First-principles data

crystal; symmetry; system; functional; average nearest-neighbor outward relaxation at the defect site [Å]; maximum atomic displacement in the host lattice [Å]
Ce1 O1 S1; P3m1; neutral O vacancy (site 2 of 3), 36-atom cell; DFT-PBEsol; 0.176; 0.436
Ga1 In1 N2; P3m1; neutral In-on-Ga antisite defect, 36-atom cell; DFT (LDA); 0.156; 0.158
Cd1 O3 Zn2; P6_3mc; neutral Zn vacancy (site 2 of 2), 36-atom cell; DFT-PBEsol; 0.339; 0.387
HfZrSn2S8; P3m1; neutral Sn vacancy (site 2 of 2), 36-atom cell; PBE+D3(BJ); -0.257; 1.954
Ge2 Si1 Sn1; R3m; neutral Si vacancy, 28-atom cell; DFT-PBEsol; -0.526; 1.945
α-sodium cobalt oxide; -; neutral O vacancy, 28-atom cell; DFT-PBEsol; -0.045; 0.058
Mg3 O4 Zn1; R-3m; neutral O vacancy (next to 6 Mg), 32-atom cell; DFT-PBE; 0.015; 0.016
Ge2 Hf1 O8 Sn1; Cmm2; neutral O vacancy (site 4 of 4), 24-atom cell; DFT-r2SCAN; -0.049; 0.424